Cd2S2Se3Zn3 (Imm2, No. 44) was studied in DFT-LDA, where its calculated energy gap equals 0.69 eV.